- 4H-silicon carbide, Mg substituting for Si, 4H polytype, charge +1, spin 3/2, on the quasi-cubic site of Si, about C3v symmetry, nucleus: C with 4 Si at 1.90 to 1.92 Å, 3.15 Å from the atom with the most spin: DD-PBE0 on HSE06 geometries carbon-13 contact hyperfine coupling 2.08 MHz, anisotropic ¹³C HFC A_aniso (A∥ = A_iso + 2A_aniso) -1.01 MHz, N↑ − N↓ in the atom's Voronoi cell 0.063 electrons